Simulation summary

## bare Au(111) surface, ordered monolayer of the phosphonic acid C6H2F5O3P (R-PO(OH)2 → RPO3H* + ½ H2, R = pentafluorophenyl), 2-molecule cell, 3.92 molecules/nm²
r²SCAN+rVV10 on rev-vdW-DF2 geometries results
remark: not checked against measurements; without the herringbone reconstruction
ΔE_rxn per molecule (vs uncoated surface + gas, negative if favourable): -1.04 eV
work function of the bare surface: 5.30 eV

## pristine anatase TiO2(101), ordered monolayer of the thiol C7H8S (R-SH → RS* + H*, R = benzyl, H* on a surface anion), 2-molecule cell, 3.45 molecules/nm²
rev-vdW-DF2 results
remark: not checked against measurements; protons moved, so the layer isn't quite the equation's product
ΔE_rxn per molecule (vs uncoated surface + gas, negative if favourable): -1.15 eV
reaction energy per unit area relative to the uncoated surface and gas-phase molecules (negative = favorable): -4.0 eV/nm²

## bare Ni(111) surface, ordered monolayer of the alcohol C10H5F17O (R-OH → RO* + ½ H2, R = 1H,1H,2H,2H-perfluorodecyl), 1-molecule cell, 2.75 molecules/nm²
r²SCAN+rVV10 on rev-vdW-DF2 geometries results
remark: not checked against measurements
ΔE_rxn per molecule (vs uncoated surface + gas, negative if favourable): -1.63 eV
work function of the bare surface: 5.01 eV

## pristine NiAl(110), ordered monolayer of the alcohol C18H38O (R-OH → RO* + ½ H2, R = octadecyl), 1-molecule cell, 4.33 molecules/nm²
r²SCAN+rVV10 on rev-vdW-DF2 geometries results
remark: not checked against measurements
ΔE_rxn per molecule (vs uncoated surface + gas, negative if favourable): -2.43 eV
work function of the bare surface: 4.86 eV

## bare Cu(100) surface, ordered monolayer of the carboxylic acid C8H8O2 (R-COOH → RCOO* + ½ H2, R = benzyl), 2-molecule cell, 3.94 molecules/nm²
rev-vdW-DF2 results
remark: not checked against measurements
ΔE_rxn per molecule (vs uncoated surface + gas, negative if favourable): -1.37 eV
reaction energy per unit area relative to the uncoated surface and gas-phase molecules (negative = favorable): -5.4 eV/nm²
work function of the bare surface: 4.82 eV

## clean rutile GeO2 (110) surface, ordered monolayer of the thiol C10H5F17S (R-SH → RS* + H*, R = 1H,1H,2H,2H-perfluorodecyl, H* on a surface anion), 1-molecule cell, 2.8 molecules/nm²
rev-vdW-DF2 results
remark: not checked against measurements; sensitive to the slab's thickness
ΔE_rxn per molecule (vs uncoated surface + gas, negative if favourable): -2.18 eV
reaction energy per unit area relative to the uncoated surface and gas-phase molecules (negative = favorable): -6.1 eV/nm²

## bare RuAl(110), ordered monolayer of the alcohol C12H26O (R-OH → RO* + ½ H2, R = dodecyl), 3.19 molecules per nm², 2 per cell
r²SCAN+rVV10 on rev-vdW-DF2 geometries results
remark: not checked against measurements; r2SCAN+rVV10's magnetism here may be an artefact
ΔE_rxn per molecule (vs uncoated surface + gas, negative if favourable): -1.97 eV
work function of the bare surface: 4.81 eV

## bare monoclinic ZrO2(-111), ordered monolayer of the thiol C6H5F9S (R-SH → RS* + H*, R = 1H,1H,2H,2H-perfluorohexyl, H* on a surface anion), 2.25 molecules per nm², 1 per cell
BEEF-vdW on rev-vdW-DF2 geometries results
remark: not checked against measurements
ΔE_rxn per molecule (vs uncoated surface + gas, negative if favourable): -1.47 eV

## pristine ZrN(100), ordered monolayer of the amine C6H7N (R-NH2 → RNH2*, R = phenyl), 2-molecule cell, 4.77 molecules/nm²
BEEF-vdW on rev-vdW-DF2 geometries results
remark: not checked against measurements
ΔE_rxn per molecule (vs uncoated surface + gas, negative if favourable): -0.63 eV
work function of the bare surface: 2.71 eV

## bare Ir(111) surface, ordered monolayer of the carboxylic acid C12H24O3 (R-COOH → RCOO* + ½ H2, R = 11-hydroxyundecyl), 1-molecule cell, 3.93 molecules/nm²
optB88-vdW on rev-vdW-DF2 geometries results
remark: not checked against measurements; a thicker slab probably binds a little more strongly
ΔE_rxn per molecule (vs uncoated surface + gas, negative if favourable): -2.13 eV

## uncovered β-Ga2O3 (010) surface, ordered monolayer of C6H6O (R-OH → RO* + H*, R = phenyl, H* on a surface anion), 1-molecule cell, 1.46 molecules/nm²
optB88-vdW on rev-vdW-DF2 geometries results
remark: not checked against measurements; the uncoated surface has a lower, rebuilt form; includes a rearrangement of the surface
ΔE_rxn per molecule (vs uncoated surface + gas, negative if favourable): -2.78 eV

## pristine AlN(10-10), ordered monolayer of the amine C6H7N (R-NH2 → RNH2*, R = phenyl), 2-molecule cell, 2.59 molecules/nm²
optB88-vdW on rev-vdW-DF2 geometries results
remark: not checked against measurements; protons moved, so the layer isn't quite the equation's product
ΔE_rxn per molecule (vs uncoated surface + gas, negative if favourable): -3.28 eV

## bare Pt(111) surface, ordered monolayer of the thiol C2H6S (R-SH → RS* + ½ H2, R = ethyl), 1-molecule cell, 5 molecules/nm²
r²SCAN+rVV10 on rev-vdW-DF2 geometries results
remark: not checked against measurements
ΔE_rxn per molecule (vs uncoated surface + gas, negative if favourable): -1.72 eV
work function of the bare surface: 5.84 eV

## bare Ta(110) surface, ordered monolayer of the phosphonic acid C6H2F5O3P (R-PO(OH)2 → RPO3H* + ½ H2, R = pentafluorophenyl), 2-molecule cell, 4.35 molecules/nm²
optB88-vdW on rev-vdW-DF2 geometries results
remark: not checked against measurements
ΔE_rxn per molecule (vs uncoated surface + gas, negative if favourable): -3.64 eV

## bare Ag(111) surface, ordered monolayer of the alcohol C12H26O (R-OH → RO* + ½ H2, R = dodecyl), 1-molecule cell, 4.63 molecules/nm²
rev-vdW-DF2 results
remark: not checked against measurements
ΔE_rxn per molecule (vs uncoated surface + gas, negative if favourable): -0.70 eV
reaction energy per unit area relative to the uncoated surface and gas-phase molecules (negative = favorable): -3.3 eV/nm²
work function of the bare surface: 4.77 eV

## clean rutile SnO2 (110) surface, ordered monolayer of the phosphonic acid C11H25O4P (R-PO(OH)2 → RPO3H* + H*, R = 11-hydroxyundecyl, H* on a surface anion), 1-molecule cell, 2.33 molecules/nm²
BEEF-vdW on rev-vdW-DF2 geometries results
remark: not checked against measurements; sensitive to the slab's thickness; protons moved, so the layer isn't quite the equation's product
ΔE_rxn per molecule (vs uncoated surface + gas, negative if favourable): -3.85 eV

## bare Rh(111) surface, ordered monolayer of the carboxylic acid C8H8O2 (R-COOH → RCOO* + ½ H2, R = benzyl), 2-molecule cell, 4.6 molecules/nm²
rev-vdW-DF2 results
remark: not checked against measurements
ΔE_rxn per molecule (vs uncoated surface + gas, negative if favourable): -1.15 eV
reaction energy per unit area relative to the uncoated surface and gas-phase molecules (negative = favorable): -5.3 eV/nm²
work function of the bare surface: 5.46 eV

## bare hexagonal La2O3(0001), ordered monolayer of the thiol C18H38S (R-SH → RS* + H*, R = octadecyl, H* on a surface anion), 2.99 molecules per nm², 2 per cell
rev-vdW-DF2 results
remark: not checked against measurements; includes a rearrangement of the surface
ΔE_rxn per molecule (vs uncoated surface + gas, negative if favourable): -2.51 eV
reaction energy per unit area relative to the uncoated surface and gas-phase molecules (negative = favorable): -7.5 eV/nm²

## hydroxylated α-quartz SiO2(0001) (9.7 geminal silanols/nm²), ordered monolayer of the aminosilane C10H12F5NSi (O-H* + R-SiMe2(NMe2) → O-SiMe2R* + HNMe2, R = pentafluorophenyl), 2-molecule cell, 2.44 molecules/nm²
rev-vdW-DF2 results
remark: not checked against measurements
ΔE_rxn per molecule (vs uncoated surface + gas, negative if favourable): -0.56 eV
reaction energy per unit area relative to the uncoated surface and gas-phase molecules (negative = favorable): -1.4 eV/nm²

## bare Pd(111) surface, ordered monolayer of the thiol C10H5F17S (R-SH → RS* + ½ H2, R = 1H,1H,2H,2H-perfluorodecyl), 1-molecule cell, 3.05 molecules/nm²
optB88-vdW on rev-vdW-DF2 geometries results
remark: not checked against measurements; r2SCAN+rVV10's magnetism here may be an artefact
ΔE_rxn per molecule (vs uncoated surface + gas, negative if favourable): -2.62 eV

## bare Re(0001), ordered monolayer of the thiol C6H6S (R-SH → RS* + ½ H2, R = phenyl), 3.81 molecules per nm², 2 per cell
BEEF-vdW on rev-vdW-DF2 geometries results
remark: not checked against measurements; a ring has leant over, and binds through its carbons
ΔE_rxn per molecule (vs uncoated surface + gas, negative if favourable): -1.74 eV

## clean wz-ZnO(10-10) surface, ordered monolayer of the carboxylic acid C7H6O2 (R-COOH → RCOO* + H*, R = phenyl, H* on a surface anion), 2-molecule cell, 3.98 molecules/nm²
rev-vdW-DF2 results
remark: not checked against measurements
ΔE_rxn per molecule (vs uncoated surface + gas, negative if favourable): -2.37 eV
reaction energy per unit area relative to the uncoated surface and gas-phase molecules (negative = favorable): -9.4 eV/nm²

## bare tetragonal SrTiO3(001), SrO-ended, ordered monolayer of the thiol C18H38S (R-SH → RS* + H*, R = octadecyl, H* on a surface anion), 1-molecule cell, 3.3 molecules/nm²
rev-vdW-DF2 results
remark: not checked against measurements
ΔE_rxn per molecule (vs uncoated surface + gas, negative if favourable): -2.76 eV
reaction energy per unit area relative to the uncoated surface and gas-phase molecules (negative = favorable): -9.1 eV/nm²

## diamond(111):H at full coverage (one H per topmost C atom), ordered monolayer of the alkene C14H28 (C-H* + R-CH=CH2 → C-CH2CH2R*, R = dodecyl), 2-molecule cell, 5.21 molecules/nm²
BEEF-vdW on rev-vdW-DF2 geometries results
remark: not checked against measurements
ΔE_rxn per molecule (vs uncoated surface + gas, negative if favourable): -0.70 eV

## pristine GaN(10-10), ordered monolayer of the sulfonic acid C12H26O3S (R-SO3H → RSO3* + H*, R = dodecyl, H* on a surface anion), 1-molecule cell, 3.04 molecules/nm²
rev-vdW-DF2 results
remark: not checked against measurements
ΔE_rxn per molecule (vs uncoated surface + gas, negative if favourable): -4.70 eV
reaction energy per unit area relative to the uncoated surface and gas-phase molecules (negative = favorable): -14.3 eV/nm²

## bare (0001) surface of θ-TaN ending in an Ta layer, ordered monolayer of the carboxylic acid C9H18O2 (R-COOH → RCOO* + ½ H2, R = octyl), 2-molecule cell, 3.84 molecules/nm²
r²SCAN+rVV10 on rev-vdW-DF2 geometries results
remark: not checked against measurements; the uncoated surface has a lower, rebuilt form; a carboxylate has bent over, and binds through its carbon too
ΔE_rxn per molecule (vs uncoated surface + gas, negative if favourable): -4.09 eV

## bare Al(111) surface, ordered monolayer of the carboxylic acid C13H23F3O2 (R-COOH → RCOO* + ½ H2, R = 12,12,12-trifluorododecyl), 1-molecule cell, 4.84 molecules/nm²
r²SCAN+rVV10 on rev-vdW-DF2 geometries results
remark: not checked against measurements; a thicker slab binds a little more weakly
ΔE_rxn per molecule (vs uncoated surface + gas, negative if favourable): -2.79 eV

## bare RuO2(110), ordered monolayer of the phosphonic acid C8H19O3P (R-PO(OH)2 → RPO3H* + H*, R = octyl, H* on a surface anion), 3.4 molecules per nm², 2 per cell
optB88-vdW on rev-vdW-DF2 geometries results
remark: not checked against measurements; r2SCAN+rVV10's magnetism here may be an artefact; without spin, though the layer may be magnetic
ΔE_rxn per molecule (vs uncoated surface + gas, negative if favourable): -4.00 eV

## hydroxylated α-Al2O3(1-102), with 4.1 terminal OH and 4.1 bridging OH per nm², ordered monolayer of the silanetriol C12H28O3Si (O-H* + R-Si(OH)3 → O-Si(OH)2R* + H2O, R = dodecyl), 4.11 molecules per nm², 1 per cell
BEEF-vdW on rev-vdW-DF2 geometries results
remark: not checked against measurements; the silanes aren't cross-linked; protons moved, so the layer isn't quite the equation's product
ΔE_rxn per molecule (vs uncoated surface + gas, negative if favourable): -2.08 eV